Computed values

When an In atom (bonded to 5 O at 2.06 to 2.23 Å) in amorphous ternary oxide containing indium and gallium in a mole ratio of 1 to 1 (defect-free, quenched sample 6) is calculated with HSE06 on r2SCAN geometries (remark: such values missed their lab check, which had only other elements; a learned potential made the glass), the ¹¹⁵In NQCC (C_Q) is 368 MHz. When an O atom (bonded to 3 In and 1 Zn at 1.96 to 2.30 Å) in a-InGaZnO (In:Ga:Zn = 3:1:1) (defect-free, quenched sample 8) is calculated with HSE06 on r2SCAN geometries (remark: such values missed their lab check; a learned potential made the glass), the ¹⁷O NMR quadrupolar coupling parameter C_Q is 1.81 MHz. When a surface O atom (bonded to 3 La, and to Hf of the adsorbate; 0.3 Å below the adsorbate-free surface's top heavy atom) beside the adsorbed product of the step O-Hf(NEtMe)3* + H2O → O-Hf(NEtMe)2(OH)* + HNEtMe (earlier: Hf(NEtMe)4 binds at O-H and loses NEtMe as HNEtMe) on hexagonal La2O3(0001) hydroxylated to 10.0 OH groups/nm² (coverage 0.83 per nm²) is calculated with HSE06 ΔSCF on r2SCAN+rVV10 geometries (remark: its lab check passed, but had no case like this; one of several forms of this termination; the surface is metastable, as it has a lower form; the substrate's O line converged slowly; the product may have lower forms; a little less sure, as it converged slowly), the O 1s binding energy shift relative to the substrate peak is 0.41 eV. When the Si3H8* → SiH3SiH2SiH2* + H* step on Si-terminated CoSi2(111) at an acetylacetonate (acac) precoverage of 3.4 nm⁻² (1.49 nm² cell, acac: acetylacetonate) is calculated with optB88-vdW//rev-vdW-DF2 (remark: the same calculation in rev-vdW-DF2 missed its lab check on clean surfaces' barriers; the layer has a lower arrangement that the search missed), the activation energy (E_a) relative to the adsorbed reactant state is 1.48 eV and the saddle-point energy with respect to the gaseous reactant is 0.97 eV. We ran ωB97X-D3(BJ) on the post-reaction complex of the ligand exchange WH3F3 + BH3 → WH4F2 + BH2F in the gas phase (singlet) and found that its relative entropy at 298 K and 1 bar (vs. separated reactants) is -155.1 J/(mol K), its length of the additional W-B bond between the two reactants is 2.46 Å, its Mayer bond order of the additional W–B bond between the two reactants is 0.33, its length of the additional W-H bond between the two reactants is 1.93 Å, its Mayer bond order of the additional W–H bond between the two reactants is 0.32 and its sum of Hirshfeld atomic charges Σq over the fragment from reactant 1 is 0.04 e. We ran r2SCAN+rVV10 on the reaction Si-O + NH3 → Si-NH2 + H-O of one molecule with one Si-O bond in amorphous Hf2Si2O5N2 (at one 1.59 Å bond picked as typical, with the attacked Si bonded to 4 O, and the leaving O to 1 Si and 1 Hf at an angle of 129° to the bond, with the molecule beside it, before it reacts) (remark: a learned potential made the glass; other bonds change too) and found that its separation between the Si under attack and the departing O is 1.60 Å, its separation between the Si under attack and the incoming molecule's N is 2.97 Å, its distance between the attacking molecule's nitrogen and the transferring hydrogen is 1.01 Å and its O···H distance (leaving atom to transferred atom) is 2.53 Å. When Sb-substituted 2H-MoSe2 (P63/mmc, 6.25% of the Se sublattice, 2.0×10²¹ dopants/cm³) (bulk layered crystal, periodic array of neutral dopants, at the undoped r2SCAN+rVV10 lattice, no spin-orbit coupling) is calculated with LAK on r2SCAN+rVV10 geometries (remark: not checked against measurements), the number of mobile holes per impurity atom is 1. When Ga on Ge's site next to In on Ge's site in diamond-cubic Ge (Fd-3m) (net spin 0 μB at charge 0 and 1 μB at charge -1) is calculated with HISS + one-dimensional multiphonon theory with HSE06 coupling (remark: the pair isn't bound at some charges; from an extrapolated curve; near or past the s-wave limit, so it only shows fast capture; such values missed their lab check badly, and real capture can be far faster), the direct nonradiative multiphonon hole capture cross section at room temperature, initial charge state -1 is 2.3e-13 cm². We ran r2SCAN on an O atom (bonded to 1 In and 3 Zn; 3.38 Å from the defect) at an O vacancy with one H 4.2 Å away (charge -1; as H on metal; the missing O was bonded to 1 In and 2 Ga; the metals nearest to the vacant site are Zn at 1.7 Å, In at 1.8 Å, In at 2.3 Å, In at 2.4 Å and Ga at 3.5 Å) in a-InGaZnO (In:Ga:Zn = 4:1:1) (remark: not checked against measurements; a learned potential made the glass; metals trap two of the electrons, and in HSE06 such forms are almost never as stable as charge +1; without the cell's charged background, about 0.2 eV higher per unit of positive charge; with the core hole its sign may differ) and found that its O 1s binding energy shift in the initial-state approximation, relative to the O mean in the pristine film is 0.22 eV and its initial-state chemical shift of the O 1s XPS binding energy from the same atom's defect-free value is -0.22 eV. We ran r2SCAN on a Ga atom (bonded to 4 O; 3.15 Å from the defect) at an O vacancy holding two H (charge +2; as one H on metal and a hydroxyl; the missing O was bonded to 3 Ga; nearest metals Ga at 1.8 Å, Ga at 2.3 Å, Ga at 2.7 Å, Ga at 3.0 Å and Ga at 3.0 Å) in amorphous ternary oxide containing indium and gallium in a mole ratio of 1 to 2 (remark: such values missed their lab check; a learned potential made the glass) and found that its ⁷¹Ga C_Q is -20.9 MHz and its asymmetry η_Q of the quadrupole coupling tensor is 0.35. We ran DD-RSH-CAM on Rh on Zn's site in Zn4SeS3 (P-43m) (an ordered alloy) and found that its nearest-neighbor Rh-S distance (charge state -1) is 2.38 Å and its Rh off-site displacement, q = -1 is 0.33 Å. When an O atom (bonded to 3 Ga; 3.69 Å from the defect) at interstitial H (charge -1; as a hydroxyl; nearest metals Ga at 2.5 Å, Zn at 2.5 Å, Ga at 2.6 Å, Ga at 2.7 Å and Ga at 2.9 Å) in amorphous ternary oxide containing gallium and zinc in a mole ratio of 5 to 1 is calculated with r2SCAN (remark: such values missed their lab check; a learned potential made the glass; metals trap two of the electrons), the ¹⁷O NMR quadrupolar coupling parameter C_Q is 5.57 MHz and the asymmetry η_Q of the quadrupole coupling tensor is 0.39. When an ordered monolayer of the carboxylic acid C12H22O2 (R-COOH → RCOO* + ½ H2, R = undec-10-enyl) on clean copper (100) surface (5.26 molecules per nm², 2 per cell) is calculated with optB88-vdW on rev-vdW-DF2 geometries (remark: this kind of calculation missed its lab check; such changes were mostly too negative; noisy by about 0.05 eV), the Φ_coated − Φ_uncoated is -0.56 eV. When an O atom (bonded to 1 Al at 1.86 Å and 2 Zr at 2.09 to 2.14 Å; 0.3 Å from the defect's centre; 0.1 Å into the amorphous ZrO2 from the interface) at an O vacancy (charge +2; 0.1 Å into the amorphous Al2O3 from the interface) in a stack of amorphous ZrO2 on an amorphous Al2O3 substrate is calculated with r2SCAN ΔSCF on HSE06 geometries (remark: atoms' shifts narrowly missed their lab check; one small model of the interface; includes a wider rearrangement of the stack; atoms move off their sites; the defect has rebonded away from its first site), the ΔBE (O 1s, same atom, with defect minus without) is 1.53 eV. We ran r2SCAN ΔSCF on Zn replacing Cu adjacent to a H interstitial defect in cuprite (Cu2O) (charge 0, atom: Zn with 1 H at 1.62 Å and 2 O at 1.91 to 1.95 Å, part of the defect) (remark: such values missed their lab check, which had only other elements; less sure, as charge may have moved towards the hole) and found that its Zn 2p core-level binding energy shift relative to substitutional Zn on the Cu site in charge state +1 is -1.08 eV and its final-state screening term in ΔE_B(Zn 2p) relative to Zn_Cu(q = +1) is 0.23 eV. We ran optB88-vdW//rev-vdW-DF2 on the reaction MoO2I2* + Al* → MoO2I* + AlI* on Mo(111) (remark: this method puts whole depositions too far uphill; a bond is so stretched that an adsorbate may be little more than its pieces; a pose with a barely broken bond is lower) and found that its ΔE of reaction with adsorbates at infinite separation is 0.52 eV. We ran HSE06 ΔSCF on r2SCAN geometries on O on P's site next to Si on In's site in zinc-blende InP (F-43m) (charge 0, atom: P with 1 Si at 2.28 Å and 3 In at 2.58 to 2.62 Å, 2.3 Å from the defect) (remark: such values missed their lab check, which had only other elements; one k-point can split like atoms by about 0.3 eV) and found that its ΔE_B(P 2p) relative to the perfect crystal is 0.32 eV. When Sr and Zr co-doped wurtzite AlN (4.17% and 4.17% of cation sites, respectively) (stress-free, one quasi-random Al44Sr2Zr2N48 cell) is calculated with HSE06 on r2SCAN+rVV10 geometries (remark: this method missed its lab check), the calculated band gap (counting any defect levels) is 4.47 eV. When a Zn atom (neighbours O at 1.90, 1.94, 2.03 and 2.18 Å; nearest metal In at 2.77 Å; 2.93 Å from the defect) at interstitial H (charge +1; as a hydroxyl; nearest metals Zn at 2.5 Å, Zn at 2.5 Å, Zn at 2.5 Å, In at 2.7 Å and In at 2.8 Å) in amorphous ternary oxide containing indium and zinc in a mole ratio of 1 to 1 is calculated with HSE06 on r2SCAN geometries (remark: such values missed their lab check; a learned potential made the glass; includes a lasting rearrangement of the glass), the ⁶⁷Zn quadrupole coupling constant (C_Q) is 32.8 MHz and the asymmetry η_Q of the quadrupole coupling tensor is 0.73. When Zr replacing Si adjacent to an O interstitial in low quartz (SiO2) (net spin 1 μB at charge +1 and 0 μB at charge 0) is calculated with HISS (remark: it has rearranged away from the named sites; one vibration describes it poorly; such barriers missed their lab check, and real ones can be far lower), the E_b (Marcus), electron capture, q = +1 is 1.62 eV, the classical barrier to hole trapping by the defect in charge state 0, from configuration-coordinate curves is 0.01 eV and the Marcus activation energy for hole capture by the defect in charge state 0 is 0.01 eV. We ran RPBE on interstitial Ar in Co (Fm-3m) (ferromagnetic, another low site, Ar takes a site of Co and pushes that atom out, Ar next to 13 Co, host Co displaced off the lattice sites, 0.08 Å from the nearest ideal Co site) (remark: not checked against measurements; the small cell strains the interstitial, raising its energy) and found that its ΔE above the RPBE lowest-energy site, where Ar has 4 Co neighbors, excluding ZPE is 0.10 eV. We ran DD-PBE0 on HSE06 geometries on B replacing Ga adjacent to Mn replacing Ga in wurtzite GaN (charge +1, spin 3/2, about C1 symmetry, nucleus: N with 1 Mn at 1.88 Å and 3 Ga at 2.00 to 2.01 Å, 1.88 Å from the atom with the most spin) and found that its isotropic hyperfine parameter A_iso of ¹⁴N is -3.21 MHz, its dipolar hyperfine coupling T of ¹⁴N (A∥ = A_iso + 2T) is -2.19 MHz, its quadrupolar coupling constant C_Q for nitrogen-14 is 1.35 MHz and its spin-up minus spin-down electron count in the atom's Voronoi cell is -0.073 electrons. We ran LAK with a full core hole on r2SCAN geometries on an O atom (neighbours Zn at 1.97 Å (which has 5 O), In at 2.12 Å (5 O), In at 2.14 Å (5 O), Zn at 2.27 Å (5 O)) in a-InGaZnO (In:Ga:Zn = 5:1:3) (defect-free, quenched sample 6, 1 eV broadening, energy scale calibrated to ZnO's measured peak) (remark: such values missed their lab check; a learned potential made the glass) and found that its O K-edge onset energy (σ = 0.25 Mb) is 531.20 eV, its absorption-weighted mean photon energy ⟨E⟩ at the O K edge from 528 to 548 eV is 538.38 eV, its O K-edge NEXAFS peak position (1st of 3) is 532.8 eV, its energy of the 2nd of 3 maxima in the oxygen K-edge X-ray absorption spectrum is 536.0 eV and its O K-edge XANES peak position (peak 3 of 3) is 539.4 eV. We ran binary-encounter-Bethe (BEB) theory on G0W0 levels//ωB97X-D3(BJ) on gaseous AsHBr2 (name: dibromoarsine) (remark: not checked against measurements) and found that its E(σ_max) for electron-impact ionization is 58 eV. We ran HSE06 on Fe replacing Si in 3C-SiC (F-43m) (3C polytype, charge 0, spin 2, about C3v symmetry) (remark: may be spin-contaminated) and found that its total spin population on the C atoms is 0.16 electrons, its total spin population on the Fe atoms is 3.63 electrons and its total spin population on the Si atoms is 0.21 electrons. We ran PBEsol on HSE06 geometries on Co on Si's site in Si2N2O (Cmc21) (charge -2, spin 3/2, about C1 symmetry, nucleus: Co with 1 O at 1.87 Å and 3 N at 1.95 to 1.96 Å, part of the defect and with the most spin) (remark: not checked against measurements) and found that its quadrupolar coupling constant C_Q of ⁵⁹Co is 61.9 MHz. When Zn replacing Hf in hafnon (HfSiO4) (charge -1, spin 1/2, about Cs symmetry, nucleus: O with 1 Si at 1.61 Å and 2 Hf at 2.12 to 2.25 Å, 2.67 Å from the atom with the most spin, mean of 2 alike) is calculated with DD-PBE0 on HSE06 geometries (remark: this charge is never the stable one), the Fermi contact hyperfine coupling a_iso of ¹⁷O is -0.61 MHz, the ¹⁷O dipolar hyperfine coupling T (A∥ = a_iso + 2T) is -3.94 MHz, the eQV_zz/h at the ¹⁷O nucleus is -2.55 MHz and the spin-up minus spin-down electron count in the atom's Voronoi cell is 0.020 electrons. We ran RPBE + transition-state theory with r2SCAN vibrations on WSi2 (I4/mmm) (0.2 at.% excess W) (remark: the same calculation in r2SCAN missed its lab check on diffusion in compounds; may not be converged with the cell's size; a lower path may exist) and found that its diffusion activation energy Q of Si in the c direction at 300 °C (net atomic transport, not tracer) is 1.64 eV, its log10 of the mass-transport (non-tracer) diffusion coefficient of Si along the c axis in cm²/s at 100 °C is -24.4, its log10 of the mass-transport (non-tracer) diffusion coefficient of Si along the c axis in cm²/s at 300 °C is -16.7 and its log10 of the mass-transport (non-tracer) diffusion coefficient of Si along the c axis in cm²/s at 400 °C is -14.5. When magnesium-doped SiGe (F-43m) with a dopant concentration of 7.3×10²⁰ atoms/cm³ (3.12% of the silicon replaced) (ordered alloy, periodic array of neutral dopants, at the undoped r2SCAN lattice, no spin-orbit coupling) is calculated with TASK on r2SCAN geometries (remark: not checked against measurements), the calculated host E_g without dopants is 1.105 eV. When Hf–O bond cleavage in Hf(OH)3-OHf(OH)3 (a cluster model of HfO2) by F⁻ in aqueous solution (6 further explicit waters, etchant at 1 mol/L, a path on which the metal first binds the new group) is calculated with LC-ωPBE-D3(BJ)/SMD//B3LYP-D4 (remark: this method missed its lab check; includes the metal's uptake of water; the metal may hold too few waters; forms with a further bridge, which can be much lower, were left out), the free energy of the pre-reaction complex with respect to the isolated reactants at 25 °C is -121.5 kJ mol⁻¹, the Gibbs free energy change at 25 °C from the separated reactants to transition state 1 (Hf-F bond-forming step) is -88.8 kJ mol⁻¹, the Gibbs free energy of the intermediate (bond intact, new non-water ligand on the metal) relative to the separated reactants at 25 °C is -148.4 kJ mol⁻¹, the ΔG‡(TS2) with respect to the separated reactants for Hf–O bond scission at 25 °C is -98.2 kJ mol⁻¹ and the relative Gibbs energy of the post-reaction complex (25 °C, separated reactants as zero) is -137.5 kJ mol⁻¹. When Re replacing Cd in zinc-blende CdTe (net spin 1 μB at charge +2 and 0 μB at charge +1) is calculated with HSE06, the E(2+/1+) - E_VBM is 0.29 eV and the E_CBM - E(2+/1+) is 1.22 eV. When HfS2(P-3m1):Re_Hf 11.1%, 1.7×10²¹ cm⁻³ (bulk layered crystal, periodic array of neutral dopants, at the undoped r2SCAN+rVV10 lattice) is calculated with r2SCAN+rVV10 (remark: not checked against measurements), the mean lattice strain Δa/a on cell relaxation is -0.496 %, the c-axis lattice strain upon cell relaxation is -0.015 %, the eigenstrain perpendicular to the c axis is -0.736 %, the dopant-induced linear strain normalized to dopant density is -2.99 Å^3 and the calculated E_g(strained) − E_g(unstrained) for the dopant-induced lattice strain alone is -0.051 eV.